## tetragonal Al6RuIrTi (space group P4mm)
r2SCAN results
density: 5.234 g/cm³
mean distance to the nearest neighbour: 2.550 Å
lattice constant a: 4.385 Å
lattice constant c: 8.301 Å
mean distance from the Ru site to its 10 nearest neighbours: 2.617 Å

## TaW2MoP4 (space group C2)
HSE12s results
density of states within about 0.2 eV of the Fermi level: 0.449 states/eV per atom

## monoclinic AlAgRbF6 (space group C2)
r2SCAN results
density: 3.621 g/cm³
mean distance to the nearest neighbour: 1.953 Å
lattice constant a: 5.635 Å
lattice constant b: 9.282 Å
lattice constant c: 5.863 Å
β of the conventional cell: 91.45 °

## Na2InGaS4 (space group I-4)
r2SCAN results
lowest optical phonon at the zone centre (negative if imaginary): 89.84 cm⁻¹

## chalcopyrite CuBSe2 (space group I-42d)
HSE06 results
calculated smallest direct gap: 2.382 eV

## rhombohedral PbIn2BaCl6 (space group R3)
PBEsol results
remark: without LO-TO splitting
top optical phonon: 223 cm⁻¹

## rhombohedral BiCa2Br (space group R-3m), +2% uniaxial strain along [0001]
LDA results
calculated band gap: 0.48 eV

## tetragonal CuMnIr2Mg8 (space group P422)
AM05 results
remark: not the ground state
calculated band gap: 0.00 eV

## hexagonal Al5V (space group P6322)
r2SCAN results
elastic constant C33: 234.0 GPa
elastic constant C44: 86.49 GPa
Poisson's ratio (Hill average): 0.233
longitudinal speed of sound in a polycrystal: 7.993 km/s
transverse speed of sound in a polycrystal: 4.716 km/s
elastic Debye temperature: 631.8 K

## tetragonal LaSiAl3 (space group I4mm)
HSE06 results
elastic constant C33: 137.5 GPa
elastic constant C44: 25.03 GPa
Poisson's ratio (Hill average): 0.339
longitudinal speed of sound in a polycrystal: 5.392 km/s
transverse speed of sound in a polycrystal: 2.659 km/s
elastic Debye temperature: 326.9 K

## hexagonal AgCl (space group P63mc)
PBEsol results
lowest optical phonon at the zone centre (negative if imaginary): 15.41 cm⁻¹

## tetragonal GaCaSr2N3 (space group P4/mmm), +5.4% shear strain between [110] and [001]
rev-vdW-DF2 results
calculated band gap: 0.00 eV

## La6SbAs2Te3 (space group C2/m)
PBEsol results
bulk modulus: 65 GPa

## monoclinic Sn3CdZnO8 (space group Cm)
r2SCAN results
volume: 13.0 Å³ per atom

## tetragonal PbMgP2 (space group I-42d)
vdW-DF-cx results
volume: 27.1 Å³ per atom

## rhombohedral MgRbP3O6 (space group R3)
MACE-MPA-0 (machine-learned potential) results
shear modulus (Hill average): 9.98 GPa
Young's modulus (Hill average): 26.75 GPa
elastic constant C11: 31.97 GPa
elastic constant C12: 19.40 GPa
elastic constant C13: 16.83 GPa
elastic constant C33: 109.5 GPa